Au solute at the Σ9(221)[1-10] STGB in fcc Cu, X_Cu substitutional at the GB, distance to GB plane 0.5 Å, one X atom per 0.77 nm² by r²SCAN (remark: this method missed its lab check) -> segregation energy ΔE_seg from a bulk Cu substitutional site (negative if bound) -0.11 eV